Calculated properties

According to PBEsol, the (110) surface of FeCoO2 (P4/mmm) (8.5 Å film) (remark: not the ground state) has a spin polarisation near the Fermi level of -84.30 % and a maximum local spin moment of 3.681 μ_B.